gaseous [GaHCl2]2 by PBE0-D3(BJ) -> d(Ga-H), centre to ligand 1.527 Å, closest Ga-Cl separation between the central atom and its ligands 2.126 Å, longest center-to-ligand Ga-Cl distance 2.336 Å, intrinsic atomic orbital charge on the central Ga 0.67 e, QTAIM charge on the central Ga 1.48 e, intramolecular distance between the two central atoms 3.294 Å
gaseous GaH2(PH3)⁺, singlet, cation of: dihydrido(phosphine)gallium by ωB97X-D3(BJ) -> distance between the central Ga atom and a coordinating H atom 1.534 Å, Ga–P distance 2.458 Å, θ(H–Ga–H) 143 deg, θ(H–Ga–P) 108 deg
gaseous GaHEt⁺, singlet, cation of: ethylhydridogallium by ωB97X-D3(BJ) -> distance between the central Ga atom and a coordinating H atom 1.529 Å, distance between the central Ga atom and a coordinating C atom 1.916 Å, θ(C–Ga–H) 179 deg
gaseous GaH2I by PBE0-D3(BJ) -> d(Ga-H), centre to ligand 1.543 Å, d(Ga-I), centre to ligand 2.487 Å, intrinsic atomic orbital charge on the central Ga 0.45 e, QTAIM charge on the central Ga 1.16 e
ligand-exchange pathway from GaF3 + BH3 to GaHF2 + BH2F in the gas phase by ωB97X-D3(BJ) -> d(Ga–H) of the new bond in the first product 1.54 Å, Ga-H Mayer BO (bond formed, product 1) 0.97, net atomic charge of Ga in the first product by Hirshfeld partitioning 0.68 e, B-F distance (new bond, second product) 1.32 Å, MBO(B–F) for the new bond in the second product 1.21, partial atomic charge of boron in the second product (Hirshfeld method) 0.26 e
gaseous GaHBr⁺, singlet, cation of: bromohydridogallium by ωB97X-D3(BJ) -> Ga–H distance 1.516 Å, Ga–Br distance 2.154 Å, θ(Br–Ga–H) 180 deg
gaseous GaH3(SMe2), name: (dimethyl sulfide)trihydridogallium by ωB97X-D3(BJ) -> distance between the central Ga atom and a coordinating H atom 1.577 Å, Ga–S distance 2.466 Å, smallest hydrogen–gallium–hydrogen angle 118 deg, largest H–Ga–H bond angle 119 deg, smallest ∠(H–Ga–S) 96 deg, ∠(H–Ga–S)_max 99 deg
gaseous GaH(NH2)2, name: diamidohydridogallium by ωB97X-D3(BJ) -> distance between the central Ga atom and a coordinating H atom 1.552 Å, distance between the central Ga atom and a coordinating N atom 1.818 Å, θ(H–Ga–N) 121 deg, θ(N–Ga–N) 117 deg
gaseous GaH(PH3), name: hydrido(phosphine)gallium by ωB97X-D3(BJ) -> distance between the central Ga atom and a coordinating H atom 1.694 Å, Ga–P distance 2.772 Å, θ(H–Ga–P) 71 deg
gaseous GaH2(NEt2) by PBE0-D3(BJ) -> d(Ga-H), centre to ligand 1.547 Å, d(Ga-N), centre to ligand 1.811 Å, intrinsic atomic orbital charge on the central Ga 0.56 e, QTAIM charge on the central Ga 1.28 e
gaseous GaH(NH3), name: amminehydridogallium by ωB97X-D3(BJ) -> distance between the central Ga atom and a coordinating H atom 1.691 Å, Ga–N distance 2.421 Å, θ(H–Ga–N) 81 deg
gaseous GaH2Et, name: ethyldihydridogallium by ωB97X-D3(BJ) -> distance between the central Ga atom and a coordinating H atom 1.572 Å, distance between the central Ga atom and a coordinating C atom 1.970 Å, smallest ∠(C–Ga–H) 120 deg, ∠(C–Ga–H)_max 121 deg, θ(H–Ga–H) 119 deg
gaseous GaH(OtBu)⁻, singlet, anion of: (tert-butoxo)hydridogallium by ωB97X-D3(BJ) -> distance between the central Ga atom and a coordinating H atom 1.745 Å, Ga–O distance 1.918 Å, θ(H–Ga–O) 98 deg